| compound | case | method | remark | result |
|---|---|---|---|---|
| pair of neutral Sc and Ir atoms in vacuum | lowest state found, referenced to the free atoms | scalar-relativistic r2SCAN | not checked against measurements; lacks spin-orbit coupling, which matters here | interaction energy (1 Å apart) 133.1 eV; interaction energy (1.1 Å apart) 78.97 eV; interaction energy (1.2 Å apart) 45.61 eV; interaction energy (1.3 Å apart) 24.77 eV; interaction energy (1.4 Å apart) 11.85 eV; interaction energy (1.5 Å apart) 3.968 eV |
| reaction IrCp(CO)2* → IrCp(CO)* + CO* on Al/Ir-terminated IrAl(110) | - | rev-vdW-DF2 | this method puts whole depositions too far uphill | reaction energy (each species adsorbed separately) -0.61 eV |
| gas-phase ion-pair formation e⁻ + Hf(MeCp)Me → HfMe⁺ + MeCp⁻ + e⁻ | - | r2SCAN-D4//ωB97X-D3(BJ) | not checked against measurements | thermochemical threshold energy at 0 K 9.08 eV |
| electron-attachment-induced fragmentation of vapor-phase TaHCl2 into TaHCl⁻ and neutral Cl | - | B2GP-PLYP-D3(BJ)//ωB97X-D3(BJ) | not checked against measurements; a ground state's spin is unsure | thermochemical threshold energy at 0 K 3.94 eV |